LDA run on orthorhombic Hg2Zn3S4Se (Imm2) finished: volume per atom = 22 Å³ per atom
r2SCAN run on tetragonal W4Mo3 (I4/mmm), (101)-oriented surface, 9.3 Å film (remark: doubtful) finished: D(E) averaged from about 0.2 eV below to about 0.2 eV above EF = 0.733 states/eV per atom
PBE run on rhombohedral In3Ga2P2As3 (R3m), (11-20)-oriented surface, 4.2 Å film finished: surface energy = 0.4 J/m²
PBE+D3(BJ) run on orthorhombic TaWMo2Se8 (Pmm2), antimony-on-selenium substitution (Sb_Se) (next to 1 Mo and 2 W), 1 in 16 (remark: doubtful) finished: D(E) averaged from about 0.4 eV below to about 0.4 eV above EF = 0.395 states/eV per atom
PBE+D3(BJ) run on WMo3S7Se (P3m1), neutral Mo-on-W antisite, 48-atom cell finished: mean outward relaxation of the nearest neighbours around the defect = -0.001 Å, largest atomic shift in the host crystal = 0.006 Å
PBEsol run on hexagonal Zr2Fe3Ga (P63/mmc) finished: D(E) averaged from about 0.4 eV below to about 0.4 eV above EF = 0.712 states/eV per atom, spin polarization near the Fermi level = 2.46 %, max. atomic spin moment ms = 1.482 μ_B
rev-vdW-DF2 run on monoclinic WMoO6 (Pm) (remark: doubtful) finished: electron band mass = 0.74 m0
LDA run on chalcopyrite-type zinc germanium phosphide, (110)-oriented surface, 7.7 Å film finished: ionisation energy = 5.3 eV
r2SCAN run on trigonal SnSi5Ge6 (P3m1), neutral germanium monovacancy (V_Ge) (site 5 of 6), 48-atom cell finished: mean outward relaxation of the nearest neighbours around the defect = -0.356 Å, largest atomic shift in the host crystal = 0.480 Å
PBE run on tetragonal Na2BrCl (P4/mmm) finished: volume per atom = 25 Å³ per atom
PBE run on trigonal Ga2AlAsSb2 (P3m1) (remark: without LO-TO splitting) finished: highest optical phonon frequency at Γ = 343 1/cm
PBE run on trigonal HfZr2N3 (P-3m1), (10-10)-oriented surface, 8.3 Å film finished: electron work function = 3.3 eV
RPBE run on Mg2SnSiN4 (I-4), neutral Sn vacancy, 32-atom cell, from the pure elements (remark: doubtful: it includes the strain energy of another functional's geometry) finished: ΔEf = 6.3 eV
r2SCAN run on orthorhombic Th2SiGe (Pmc21), (010)-oriented surface, 17.6 Å film finished: D(E) averaged from about 0.2 eV below to about 0.2 eV above EF = 0.722 states/eV per atom
r2SCAN run on zinc-blende InSb (F-43m), (110) surface, 11.7 Å film (remark: doubtful: it includes the strain energy of another functional's geometry) finished: surface energy = 0.4 J/m²
LDA run on trigonal InGaSe2 (P-3m1), germanium-on-gallium substitution (Ge_Ga), under -1.2% of biaxial strain in the (0001) plane, 1 in 8 (remark: doubtful: it includes the strain energy of another functional's geometry) finished: ΔE_sub = 1.4 eV